DFT results

Within HSE06, a neutral indium-on-calcium antisite (In_Ca) (14-fold site) in orthorhombic Ga2InCa5 (space group Fmmm, #69) (supercell size: 32 atoms, reference: pure elements) (remark: doubtful: it includes the strain energy of another functional's geometry) is found to have a defect formation energy of -0.2 eV.